- (101) surface of α-cristobalite SiO₂ with a single-silanol density of 4.9 nm⁻², etch step (*O)3Si(CH3) + HF(g) → (*O)3SiF + CH4(g) (HF replacing CH3), 1.63 nm² slab model: HSE06-D3(BJ)//r²SCAN+rVV10 with a ωB97M-V cluster correction (remark: r2SCAN+rVV10 missed its lab check on barriers) Ea (from the adsorbed state) 2.28 eV, transition-state energy relative to the separated reactants 1.69 eV, activation energy of the reverse reaction starting from the adsorbed products 3.12 eV
- bare TiN(100), reaction Ru(EtCp)(dmpd) → Ru(EtCp)* + dmpd* (Ru(EtCp)(dmpd) = (2,4-dimethylpentadienyl)(ethylcyclopentadienyl)ruthenium) at a full inhibitor layer of trimethoxy(propyl)silane (bound by Si(nPr)(OMe)3 → SiC5H13O2* + CH3O*; 1.7 per nm²), 1.78 nm² cell: optB88-vdW//r²SCAN+rVV10 (remark: not checked against measurements; a structure isn't fully relaxed; from a constrained structure, not a true saddle; its electronic state is in doubt) activation barrier relative to the adsorbed state 5.11 eV
- β-Si₃N₄(0001) with mixed NH₂ (6.0 per nm²) and NH (6.0 per nm²) termination, reaction N-Hf(NMe2)3* + N2H4 → N-Hf(NMe2)2(NHNH2)* + HNMe2 (co-reactant's ligand exchange; following N-H* + Hf(NMe2)4 → N-Hf(NMe2)3* + HNMe2; the grafted Hf is bonded to one NH and one NH2 of the surface), lateral cell area of 1.50 nm²: ωB97M-V//r²SCAN+rVV10 (remark: r2SCAN+rVV10 missed its lab check on barriers; a higher saddle may lie on the way) Ea from the adsorbed state 1.27 eV, transition-state energy relative to the separated reactants 0.39 eV, reverse reaction barrier relative to the adsorbed product state 1.05 eV
- Cl-terminated Si(100)-(2×1), one Cl per surface dimer atom, reaction Cl* + Si2H6 → SiH3* + SiH3Cl, slab cell with a surface area of 1.18 nm²: optB88-vdW//r²SCAN+rVV10 (remark: r2SCAN+rVV10 missed its lab check on barriers; a higher saddle may lie on the way; a lower, reacted state exists; the saddle covers only part of the step) activation barrier relative to the adsorbed state 2.31 eV
- H-covered Si(001)-2×1, reaction Si3H8(g) + H* → Si2H5* + SiH4(g) (exchange with a surface group; the molecule's Si atom gives one of its own H atoms to the leaving group, and takes the surface's) at a surface Ge atom next to Ge, 2.36 nm² cell: rev-vdW-DF2//r²SCAN+rVV10 (remark: not checked against measurements) Ea from the adsorbed state 1.67 eV, transition-state energy relative to the separated reactants 1.23 eV, reverse reaction barrier relative to the adsorbed product state 1.97 eV, maximum uphill energy along the full pathway through desorption, from any state to any later one 1.67 eV
- amorphous Al₂O₃ surface with an OH density of 7.2 nm⁻², reaction MoOCl4 → MoOCl3* + Cl*, slab cell with a surface area of 1.11 nm²: rev-vdW-DF2//r²SCAN+rVV10 (remark: r2SCAN+rVV10 missed its lab check on barriers; includes a surface proton's move; one patch of a glass that a learned potential made; the saddle may be that of another motion; the slab has a lower form) activation barrier relative to the adsorbed state 1.19 eV
- clean (001) surface of germanium with 2×1 periodicity, reaction H2O(g) → OH* + H* (dissociative adsorption) at neighbouring atoms of two dimers in one row (bare Ge and bare Ge), lateral cell area of 2.56 nm²: HSE06-D3(BJ)//r²SCAN+rVV10 (remark: r2SCAN+rVV10 missed its lab check on barriers) Ea from the adsorbed state 0.96 eV, transition-state energy relative to the separated reactants 0.39 eV, activation energy of the reverse reaction 1.26 eV
- amorphous HfO2 with 6.7 OH per nm², reaction [C6H6N]* + MoCl5 → Cl* + [C6H6N]MoCl4 at a full inhibitor layer of aniline (bound by aniline + OH* → C6H6N* + H2O; 4.2 per nm²), 1.19 nm² cell: rev-vdW-DF2//r²SCAN+rVV10 (remark: not checked against measurements; from a constrained structure, not a true saddle; one patch of a glass that a learned potential made; the adsorbed precursor is ionized, so this holds only at about one per cell) activation barrier relative to the adsorbed state 1.29 eV
- BPSG dielectric containing three boron and two phosphorus atoms per 14 silicon atoms (represented by Si₂₈B₆P₄O₇₅), reaction B-O + NH3 → B-NH2 + H-O of one molecule with one B-O bond, local environment of one typical 1.35 Å bond: 3 O around the attacked B, 1 B and 1 Si around the departing O, with a 149° bond angle at the latter: rev-vdW-DF2 on r²SCAN+rVV10 geometries (remark: barely checked against measurements; the glass is a bond-switching model; other bonds change too; probably about 0.2 eV too low, to judge by coupled cluster on molecules; includes the molecule's move from another atom, where it may react more easily) E_act with respect to the molecule's most favorable state next to the bond 1.75 eV
- bare Ru(0001), reaction MoCl5 → MoCl4* + Cl* (dissociative adsorption), 1.01 nm² cell: rev-vdW-DF2//r²SCAN+rVV10 (remark: r2SCAN+rVV10 missed its lab check on barriers) Ea from the adsorbed state 0.15 eV, transition-state energy relative to the separated reactants -5.07 eV
- monoclinic ZrO₂(1̄11), hydroxylated (4.5 bridging OH per nm²), reaction O-H* + HfCp(NMe2)3 → O-Hf(NMe2)3* + CpH (HfCp(NMe2)3 = (cyclopentadienyl)tris(dimethylamido)hafnium), slab cell with a surface area of 1.33 nm²: HSE06-D3(BJ)//r²SCAN+rVV10 (remark: r2SCAN+rVV10 missed its lab check on barriers; a lower, reacted state exists; includes a rearrangement of the surface; other bonds change too) activation barrier relative to the adsorbed state 0.63 eV
- clean Cu(100), etch step NF3(g) → F (on 2 Cu) + NF2 (on 3 Cu) (NF3 breaking its N-F bond), A = 1.01 nm² per surface cell: RPBE//r²SCAN+rVV10 (remark: not checked against measurements) Ea from the adsorbed state 0.25 eV, transition-state energy relative to the separated reactants 0.61 eV, activation energy of the reverse reaction 1.87 eV, overall barrier (largest rise from any state to a later one) 0.61 eV